Simulation summary

According to GGA-PBEsol, P at the N position (PN) (site 5 of 8) in YSc4In3N8 (space group Pm) (1/16 substitution) has a substitution energy of 2.33 eV. According to r2SCAN meta-GGA, Cd at the Bi position (CdBi) in Cu2BiInSe4 (space group I-42m) (1/4 substitution) has a substitution energy of -1.12 eV. At the MACE-MPA-0 (machine-learned potential) level, Ta substituting for Ti in half-Heusler TiPtGe (space group F-43m) (1 in 8) shows a substitution energy of 1.50 eV. According to HSE06 hybrid DFT, Mg at the Zn position (MgZn) in ScCo2ZnGe2 (space group P-3m1) (1/6 substitution) has a substitution energy of -0.05 eV. At the r2SCAN meta-GGA level, Cu at the Se position (CuSe) (site 1 of 3) in hafnium triselenide (space group P2_1/m) (1/24 substitution) (remark: doubtful: it includes the strain energy of another functional's geometry) shows a substitution energy of 0.62 eV. According to rev-vdW-DF2, Ta substituting for W in WCrCo2 (space group P4/mmm) (1 in 8) (remark: doubtful: it includes the strain energy of another functional's geometry) has a substitution energy of -0.37 eV. At the r2SCAN meta-GGA level, W at the Ti position (WTi) in TiRh2Sn (space group I4/mmm) (1/8 substitution) shows a substitution energy of 2.88 eV. At the HSE06 hybrid DFT level, Cu at the Ag position (CuAg) in ZrNi4Ag (space group F-43m) (1/4 substitution) shows a substitution energy of -0.17 eV. According to PET-OMat-S+D3(BJ) (machine-learned potential), Si at the Te position (SiTe) in stannite-type Cu2ZnGeTe4 (1/16 substitution) has a substitution energy of 1.49 eV. According to r2SCAN+rVV10, Mn substituting for Pt in PtAuCuIn (space group I-4m2) (1 in 8) (remark: doubtful: it includes the strain energy of another functional's geometry) has a substitution energy of 0.72 eV. According to PET-MAD-S 1.6 (machine-learned potential), B at the C position (BC) (site 1 of 3) in Zr6C5 (space group C2/m) (1/15 substitution) has a substitution energy of 1.35 eV. According to HSE06 hybrid DFT, Sb at the Zn position (SbZn) (next to 1 Se and 3 Te) in ordered ZnSe0.5Te0.5 (space group P3m1) (1/18 substitution) (remark: doubtful: it includes the strain energy of another functional's geometry) has a substitution energy of 3.69 eV.